Computed values

Q: What does r²SCAN+U give for the (0001) surface of InGaVF6 (space group P312) (ending in half a plane of In over 3 F, from the bulk band edges)?
A: The valence band maximum below the vacuum level is 4.34 eV.

Q: What does r²SCAN+rVV10 give for the (102) surface plane of orthorhombic Br₃CdTl (space group Pnma) (outermost layer Tl, subsurface Br, from the bulk band edges)?
A: The valence band maximum below the vacuum level is 6.25 eV.

Q: What does HSE06 give for the (100) surface of Ba4HfTi3O12 (space group I4mm) (ending in Ba4O4 over HfTi3O8, from the bulk band edges)?
A: The valence band maximum below the vacuum level is 3.84 eV.

Task: estimate the HSE06 result for the (100) surface plane of orthorhombic C₃H₆MnN₄O₄ (space group Pca2₁) (outermost layer a half layer of H, subsurface O, from the bulk band edges).
Answer: valence band maximum below the vacuum level 6.22 eV